crystal; space group; method; remark; mixing enthalpy with respect to P-3m1 W2MoO9 and P-3m1 Te2MoO9 [meV/atom]
MoO9TeW; P3m1; GGA-PBEsol; doubtful: the cell and its end members may not have kept one structure; -25.47